{"compound": "180°-twisted SnS₂ bilayer with AbC AcB stacking", "system": "P_⊥ = 1 GPa, sites bottom → top, anions uppercase", "method": "optB86b-vdW", "remark": "not checked against measurements; sensitive to the choice of valence shells", "interlayer spacing d (between the facing atomic planes) [Å]": 2.787}
{"compound": "SnS₂ (top)/GaS (bottom) bilayer with antiparallel orientation and AbbA BaC stacking", "system": "stacking listed bottom to top, anions in uppercase, layers strained to a common in-plane lattice constant", "method": "r²SCAN+rVV10", "remark": "not checked against measurements", "interlayer spacing d (between the facing atomic planes) [Å]": 3.148, "potential step ΔV (upper minus lower vacuum) [mV]": -27.9, "in-plane rigid-layer mode frequency [1/cm]": 16.8, "rigid-layer compressional mode frequency [1/cm]": 31.5, "net number of electrons transferred per unit area from the lower layer to the upper layer [×10¹² cm⁻²]": 1.17}
{"compound": "ZrSe₂ (top)/GaSe (bottom) bilayer with antiparallel orientation and AbbA BaC stacking", "system": "stacking listed bottom to top, anions in uppercase, layers strained to a common in-plane lattice constant", "method": "optB86b-vdW", "remark": "not checked against measurements; sensitive to the choice of valence shells", "interlayer spacing d (between the facing atomic planes) [Å]": 3.197}
{"compound": "bilayer van der Waals heterostructure of SnSe₂ on HfSe₂ in the antiparallel AbC AcB configuration", "system": "stacking listed bottom to top, anions in uppercase, layers strained to a common in-plane lattice constant", "method": "DFT (LDA)", "remark": "not checked against measurements", "interlayer spacing d (between the facing atomic planes) [Å]": 2.875, "potential step ΔV (upper minus lower vacuum) [mV]": 59.6, "in-plane rigid-layer mode frequency [1/cm]": 15.6, "rigid-layer compressional mode frequency [1/cm]": 30.3}
{"compound": "180°-twisted PtSe₂ bilayer with AbC AcB stacking", "system": "P_⊥ = 2 GPa, sites bottom → top, anions uppercase", "method": "r²SCAN+rVV10", "remark": "not checked against measurements", "interlayer spacing d (between the facing atomic planes) [Å]": 2.728, "potential step ΔV (upper minus lower vacuum) [mV]": 112.2, "in-plane rigid-layer mode frequency [1/cm]": 21.6, "rigid-layer compressional mode frequency [1/cm]": 35.3, "mean on-site electrostatic potential of the top layer with respect to that of the bottom layer [mV]": 98.5, "net number of electrons transferred per unit area from the lower layer to the upper layer [×10¹² cm⁻²]": -4.52}
{"compound": "α-In₂Se₃ homobilayer in the AbBcA BaCcB configuration with both tetrahedrally coordinated sides at the outer surfaces", "system": "under +2% biaxial strain, stacking listed bottom to top, anions in uppercase", "method": "optB86b-vdW", "remark": "not checked against measurements; sensitive to the choice of valence shells", "interlayer spacing d (between the facing atomic planes) [Å]": 2.876}
{"compound": "rhombohedral-stacked MoS₂ bilayer in the AbA BcB configuration", "system": "under +2% biaxial strain, stacking listed bottom to top, anions in uppercase", "method": "optB86b-vdW", "remark": "not checked against measurements; sensitive to the choice of valence shells", "interlayer spacing d (between the facing atomic planes) [Å]": 3.006}
{"compound": "bilayer van der Waals heterostructure of SnSe₂ on ZrSe₂ in the antiparallel AbC AcB configuration", "system": "stacking listed bottom to top, anions in uppercase, layers strained to a common in-plane lattice constant", "method": "r²SCAN+rVV10", "remark": "not checked against measurements", "interlayer spacing d (between the facing atomic planes) [Å]": 3.110, "potential step ΔV (upper minus lower vacuum) [mV]": 61.3, "in-plane rigid-layer mode frequency [1/cm]": 15.3, "rigid-layer compressional mode frequency [1/cm]": 29.1, "net number of electrons transferred per unit area from the lower layer to the upper layer [×10¹² cm⁻²]": -0.78}
{"compound": "antiparallel bilayer of GaS in AbbA BaaB stacking", "system": "stacking written from the bottom layer up, anion sites capitalized", "method": "optB86b-vdW", "remark": "not checked against measurements; sensitive to the choice of valence shells", "interlayer spacing d (between the facing atomic planes) [Å]": 3.150}
{"compound": "PtS₂ (top)/GaS (bottom) bilayer with antiparallel orientation and AbbA BaC stacking", "system": "stacking listed bottom to top, anions in uppercase, layers strained to a common in-plane lattice constant", "method": "r²SCAN+rVV10", "remark": "not checked against measurements", "interlayer spacing d (between the facing atomic planes) [Å]": 3.131, "potential step ΔV (upper minus lower vacuum) [mV]": -93.6, "in-plane rigid-layer mode frequency [1/cm]": 15.7, "rigid-layer compressional mode frequency [1/cm]": 30.3, "net number of electrons transferred per unit area from the lower layer to the upper layer [×10¹² cm⁻²]": 2.78}
{"compound": "180°-twisted PtS₂ bilayer with AbC AcB stacking", "system": "under -4% biaxial strain, stacking listed bottom to top, anions in uppercase", "method": "DFT (LDA)", "remark": "not checked against measurements", "interlayer spacing d (between the facing atomic planes) [Å]": 2.763, "potential step ΔV (upper minus lower vacuum) [mV]": 128.1, "in-plane rigid-layer mode frequency [1/cm]": 21.1, "rigid-layer compressional mode frequency [1/cm]": 29.0, "mean on-site electrostatic potential of the top layer with respect to that of the bottom layer [mV]": 117.5}
{"compound": "2L BN (parallel, Ab/Bc)", "system": "P_⊥ = 8 GPa, sites bottom → top, anions uppercase", "method": "DFT (LDA)", "remark": "not checked against measurements", "interlayer spacing d (between the facing atomic planes) [Å]": 2.839, "potential step ΔV (upper minus lower vacuum) [mV]": 368.8, "in-plane rigid-layer mode frequency [1/cm]": 66.0, "rigid-layer compressional mode frequency [1/cm]": 167.2, "mean on-site electrostatic potential of the top layer with respect to that of the bottom layer [mV]": 357.5}
{"compound": "bilayer of α-In2Se3-type In2S3 (fourfold side down) in AbBcA BaAcB stacking", "system": "stacking written from the bottom layer up, anion sites capitalized", "method": "r²SCAN+rVV10", "remark": "rough, as the gap is nearly or fully closed; a layer's own planes slip at some shifts, so it may keep its form only by symmetry", "interlayer spacing d (between the facing atomic planes) [Å]": 3.008, "in-plane rigid-layer mode frequency [1/cm]": 15.0, "rigid-layer compressional mode frequency [1/cm]": 25.8}
{"compound": "a parallel bilayer of InSe in AbbA BccB stacking", "system": "at -1% biaxial strain, sites lettered from the bottom, anions in capitals", "method": "DFT (LDA)", "remark": "not checked against measurements", "interlayer spacing d (between the facing atomic planes) [Å]": 2.894, "potential step ΔV (upper minus lower vacuum) [mV]": -18.4, "in-plane rigid-layer mode frequency [1/cm]": 13.8, "rigid-layer compressional mode frequency [1/cm]": 24.3, "mean on-site electrostatic potential of the top layer with respect to that of the bottom layer [mV]": -19.6}
{"compound": "180°-twisted HfS₂ bilayer with AbC AcB stacking", "system": "under +4% biaxial strain, stacking listed bottom to top, anions in uppercase", "method": "optB86b-vdW", "remark": "not checked against measurements; sensitive to the choice of valence shells", "interlayer spacing d (between the facing atomic planes) [Å]": 3.032}
{"compound": "antiparallel bilayer of boron phosphide on WS2 in AbA Ba stacking", "system": "stacking listed bottom to top, anions in uppercase, layers strained to a common in-plane lattice constant", "method": "optB86b-vdW", "remark": "not checked against measurements; sensitive to the choice of valence shells", "interlayer spacing d (between the facing atomic planes) [Å]": 3.474}
{"compound": "rhombohedral-stacked WSe₂ bilayer in the AbA BcB configuration", "system": "under +2% biaxial strain, stacking listed bottom to top, anions in uppercase", "method": "optB86b-vdW", "remark": "not checked against measurements; sensitive to the choice of valence shells", "interlayer spacing d (between the facing atomic planes) [Å]": 3.164}
{"compound": "a parallel bilayer of HfSe2 on GaSe in AbbA BcA stacking", "system": "sites lettered from the bottom, anions in capitals, strained to a common lattice", "method": "optB86b-vdW", "remark": "not checked against measurements; sensitive to the choice of valence shells", "interlayer spacing d (between the facing atomic planes) [Å]": 3.126}
{"compound": "parallel heterobilayer of SnSe₂ on GaSe with AbbA BcA stacking", "system": "stacking listed bottom to top, anions in uppercase, layers strained to a common in-plane lattice constant", "method": "rev-vdW-DF2", "remark": "not checked against measurements; sensitive to the choice of valence shells", "interlayer spacing d (between the facing atomic planes) [Å]": 3.137}
{"compound": "Janus MoSSe homobilayer with atomic sequence S-Mo-Se-Se-Mo-S and stacking sequence AbA BcB from bottom to top", "system": "stacking written from the bottom layer up, anion sites capitalized", "method": "r²SCAN+rVV10", "remark": "not checked against measurements", "interlayer spacing d (between the facing atomic planes) [Å]": 3.312, "potential step ΔV (upper minus lower vacuum) [mV]": -36.0, "in-plane rigid-layer mode frequency [1/cm]": 17.2, "rigid-layer compressional mode frequency [1/cm]": 30.8, "splitting between the two highest valence bands at K [meV]": 41, "mean on-site electrostatic potential of the top layer with respect to that of the bottom layer [mV]": -34.0}
{"compound": "a bilayer of WSSe (S-W-Se from the bottom) on WSe2 in AbA BaB stacking", "system": "sites lettered from the bottom, anions in capitals, strained to a common lattice", "method": "optB86b-vdW", "remark": "not checked against measurements; sensitive to the choice of valence shells", "interlayer spacing d (between the facing atomic planes) [Å]": 3.123}
{"compound": "antiparallel bilayer of GaS on H-MoTe2 in AbA BaaB stacking", "system": "stacking listed bottom to top, anions in uppercase, layers strained to a common in-plane lattice constant", "method": "optB86b-vdW", "remark": "not checked against measurements; sensitive to the choice of valence shells", "interlayer spacing d (between the facing atomic planes) [Å]": 3.320}
{"compound": "parallel bilayer of GaSe-type AlTe on InSe in AbbA BccB stacking", "system": "stacking listed bottom to top, anions in uppercase, layers strained to a common in-plane lattice constant", "method": "DFT (LDA)", "remark": "not checked against measurements", "interlayer spacing d (between the facing atomic planes) [Å]": 3.096, "potential step ΔV (upper minus lower vacuum) [mV]": 149.1, "in-plane rigid-layer mode frequency [1/cm]": 14.4, "rigid-layer compressional mode frequency [1/cm]": 25.3}
{"compound": "rhombohedral-stacked MoSe₂ bilayer in the AbA BcB configuration", "system": "stacking written from the bottom layer up, anion sites capitalized", "method": "rev-vdW-DF2", "remark": "not checked against measurements; sensitive to the choice of valence shells", "interlayer spacing d (between the facing atomic planes) [Å]": 3.157}